DFT results

At the r2SCAN+rVV10 level, amorphous Zr30.1Mg4.5Sr3O51.8N10.6 (remark: a learned potential made the glass) shows a harmonic lattice specific heat CV at 500 K of 0.547 kJ/(kg K) and a harmonic lattice specific heat CV at 600 K of 0.565 kJ/(kg K). According to r2SCAN+rVV10, amorphous Pb20Te20O60 (remark: a learned potential made the glass) has a harmonic lattice specific heat CV at 500 K of 0.301 kJ/(kg K) and a harmonic lattice specific heat CV at 600 K of 0.308 kJ/(kg K). At the r2SCAN+rVV10 level, amorphous Si:H (88 at.% Si and 12 at.% H, mass density 2.099 g cm⁻³) (remark: a learned potential made the glass) shows a harmonic lattice specific heat CV at 500 K of 0.883 kJ/(kg K) and a harmonic lattice specific heat CV at 600 K of 0.910 kJ/(kg K). At the r2SCAN+rVV10 level, amorphous Al25.5Y10.3Sr5.3O58.9 (remark: a learned potential made the glass) shows a harmonic lattice specific heat CV at 100 K of 0.219 kJ/(kg K), a harmonic lattice specific heat CV at 150 K of 0.344 kJ/(kg K), a harmonic lattice specific heat CV at 200 K of 0.445 kJ/(kg K), a harmonic lattice specific heat CV at 250 K of 0.525 kJ/(kg K), a harmonic lattice specific heat CV at 300 K of 0.586 kJ/(kg K) and a harmonic lattice specific heat CV at 400 K of 0.668 kJ/(kg K). According to r2SCAN+rVV10, amorphous Al30.8Si5.4Zr2.3O61.5 (remark: a learned potential made the glass) has a harmonic lattice specific heat CV at 500 K of 0.950 kJ/(kg K) and a harmonic lattice specific heat CV at 600 K of 1.00 kJ/(kg K). According to r2SCAN+rVV10, amorphous As19Si18Se45Te18 (remark: a learned potential made the glass) has a harmonic lattice specific heat CV at 500 K of 0.311 kJ/(kg K) and a harmonic lattice specific heat CV at 600 K of 0.314 kJ/(kg K). According to r2SCAN+rVV10, amorphous germanium-silicon-selenium (44 at.% Ge, 23 at.% Si and 33 at.% Se) (remark: a learned potential made the glass) has a harmonic lattice specific heat CV at 500 K of 0.373 kJ/(kg K) and a harmonic lattice specific heat CV at 600 K of 0.377 kJ/(kg K). At the DFT (r2SCAN) level, amorphous zirconium-nickel (54 at.% Zr and 46 at.% Ni) (remark: a learned potential made the glass) shows a harmonic lattice specific heat CV at 500 K of 0.321 kJ/(kg K) and a harmonic lattice specific heat CV at 600 K of 0.323 kJ/(kg K). According to r2SCAN+rVV10, amorphous Al15.3Si13.8Ba10.2O60.7 (remark: a learned potential made the glass) has a harmonic lattice specific heat CV at 500 K of 0.655 kJ/(kg K) and a harmonic lattice specific heat CV at 600 K of 0.689 kJ/(kg K). According to r2SCAN+rVV10, amorphous Si21.1La13.6Al3O53N9.4 (remark: a learned potential made the glass) has a harmonic lattice specific heat CV at 100 K of 0.194 kJ/(kg K), a harmonic lattice specific heat CV at 150 K of 0.288 kJ/(kg K), a harmonic lattice specific heat CV at 200 K of 0.362 kJ/(kg K), a harmonic lattice specific heat CV at 250 K of 0.423 kJ/(kg K), a harmonic lattice specific heat CV at 300 K of 0.472 kJ/(kg K) and a harmonic lattice specific heat CV at 400 K of 0.542 kJ/(kg K). According to r2SCAN+rVV10, amorphous Al21.7Si14.6Hf5.4O29.1N29.1 (remark: a learned potential made the glass) has a harmonic lattice specific heat CV at 100 K of 0.163 kJ/(kg K), a harmonic lattice specific heat CV at 150 K of 0.281 kJ/(kg K), a harmonic lattice specific heat CV at 200 K of 0.387 kJ/(kg K), a harmonic lattice specific heat CV at 250 K of 0.476 kJ/(kg K), a harmonic lattice specific heat CV at 300 K of 0.548 kJ/(kg K) and a harmonic lattice specific heat CV at 400 K of 0.651 kJ/(kg K). According to r2SCAN+rVV10, amorphous germanium-arsenic-tellurium (11 at.% Ge, 16 at.% As and 73 at.% Te) (remark: a learned potential made the glass) has a harmonic lattice specific heat CV at 100 K of 0.177 kJ/(kg K), a harmonic lattice specific heat CV at 150 K of 0.198 kJ/(kg K), a harmonic lattice specific heat CV at 200 K of 0.207 kJ/(kg K), a harmonic lattice specific heat CV at 250 K of 0.212 kJ/(kg K), a harmonic lattice specific heat CV at 300 K of 0.214 kJ/(kg K) and a harmonic lattice specific heat CV at 400 K of 0.217 kJ/(kg K).